Calculated properties

At the transition-state theory on optB88-vdW//r2SCAN+rVV10 level, the reaction Mo(CO)6 → Mo(CO)6* (between the inhibitors) at a full inhibitor layer of 2,2,6,6-tetramethyl-3,5-heptanedione (enol) (bound by Hthd → C11H19O2* + ½ H2; 1.3 per nm²) on bare Mo(110) (1.54 nm² cell, gas at 10 Pa) (remark: not checked against measurements; from a constrained structure, not a true saddle; the top may be a constrained point on the way into the layer; with estimated vibrations) shows a log10(net TOF / s⁻¹) at 150 °C, without competing reactions of 3.5, a log10(net TOF / s⁻¹) at 250 °C, without competing reactions of 2.5 and a log10(net TOF / s⁻¹) at 350 °C, without competing reactions of 1.9.
According to r2SCAN meta-GGA, S substituting for Si at the coincidence interface of tetragonal MoSi2(110) with β-Si3N4(0001) (solute coverage 1 atom per 0.53 nm², 3:1 coincidence cell, 29.9° rotation, Si3N4 strained 3.1% and 2.8%) (remark: not checked against measurements; an idealized interface, with no sites tried inside the Si3N4; the fracture surfaces are metastable) has a free-surface segregation energy from a substitutional site in bulk MoSi2 (negative if bound), solute on the MoSi2 fracture surface of -1.77 eV.
According to ωB97M-V//ωB97X-D3(BJ), the gas-phase dissociative ionization e⁻ + Ti(CH2SiMe3)Cl3 → Ti(CH2SiMe3)Cl2⁺ (rearranged) + Cl + 2 e⁻ (remark: not checked against measurements) has a reaction threshold energy from thermochemistry at 0 K of 10.96 eV.
At the scalar-relativistic ωB97M-V level, the H + He system (two neutral atoms in free space) (lowest-lying state found, central collision (b = 0), energy in the centre-of-mass frame) (remark: not checked against measurements) shows an apsis of the collision at 1 eV of 1.253 angstrom, an apsis of the collision at 3 eV of 0.845 angstrom, an apsis of the collision at 10 eV of 0.476 angstrom, an apsis of the collision at 100 eV of 0.1501 angstrom and an apsis of the collision at 300 eV of 0.0715 angstrom.